First-principles data

| crystal | space group | experiment | functional | remark | energy of formation [eV/atom] |
|---|---|---|---|---|---|
| BaSnBi2 | Cmcm, No. 63 | - | TM | doubtful: it includes the strain energy of another functional's geometry | -0.50 |
| Zr6GeSb | Pm-3, No. 200 | - | DFT (PBEsol) | - | -0.45 |
| Ba2AgCuTe2F2 | P-4m2, No. 115 | - | DFT (PBEsol) | - | -1.96 |
| Bi4SnSe4 | C2/m, No. 12 | - | PET-OMat-S (machine-learned potential) | - | -0.18 |
| Mg2CuAl | P63/mmc, No. 194 | - | AM05 | - | -0.05 |
| Pd3WSe5 | R3 | - | LAK | doubtful: it includes the strain energy of another functional's geometry | 0.07 |
| La3Cu2Li4 | C2/m, No. 12 | - | hybrid DFT (HSE06) | - | 0.00 |
| SrPbGe2O6 | Fm-3m, No. 225 | - | rSCAN | doubtful: it includes the strain energy of another functional's geometry | -2.01 |
| calcium orthovanadate | C2/m, No. 12 | Ca3V2O8 (R3c): formation enthalpy -3782.5 kJ/mol (298 K) | DFT (r2SCAN) | - | -3.11 |
| Sn6Se5Te | P-3m1, No. 164 | - | hybrid DFT (HSE06) | doubtful: it includes the strain energy of another functional's geometry | -0.37 |
| Li2PtCl6 | Fm-3m, No. 225 | - | DFT (r2SCAN) | - | -1.09 |
| C5H5NTe3 | P-1, No. 2 | - | optPBE-vdW | doubtful: it includes the strain energy of another functional's geometry | 0.29 |
| BaScCoO6 | P312, No. 149 | - | DFT (LDA) | doubtful: it includes the strain energy of another functional's geometry | -2.05 |
| Mg3Zn5S8 | R3m | - | MACE-MPA-0 (machine-learned potential) | - | -1.03 |
| bismuth iridate pyrochlore | - | - | DFT (r2SCAN) | - | -1.13 |
| Rb2MgCdF6 | Fm-3m | - | PET-MAD-S 1.6 (machine-learned potential) | - | -3.16 |
| Sn2GeZnSe4 | Pm, No. 6 | - | r2SCAN+rVV10 | - | -0.43 |
| Zr2V4Mo2Si3Ge | C2, No. 5 | - | N12 | - | -0.51 |
| ZrPt2Ga | P42/mmc | - | hybrid DFT (HSE06) | - | -0.92 |
| Mg6Co2Ag | P-3m1, No. 164 | - | MACE-MPA-0 (machine-learned potential) | - | 0.09 |
| NiV2Si2 | P4/mbm | - | DFT (PBEsol) | - | -0.51 |
| Mo3WTi2C6 | P-3m1 | - | hybrid DFT (HSE06) | - | -0.27 |
| FePt2Pd6 | C2/m | - | DFT (PBEsol) | - | -0.07 |
| InCdTiCl6 | P312, No. 149 | - | DFT (r2SCAN) | - | -1.50 |